Calculated properties

[optB88-vdW//rev-vdW-DF2] CoH(PF3)3 on Co/Si-terminated CoSi2(110) (remark: the same calculation in rev-vdW-DF2 missed its lab check): formation energy (against Co(s), HF(g), PH3(g) and H2(g)) = -8.14 eV
[HISS] H_i near the a-HfO2/a-In2O3 interface, 3.4 Å from interface 1 in a-HfO2, bonded to 1 O for q = +1 and to 2 Hf for q = -1, EF at the VBM of a-In2O3, relative to H2 molecules (remark: one site in one model; its depth differs with its charge; not checked against measurements): formation energy (charge +1) = -4.09 eV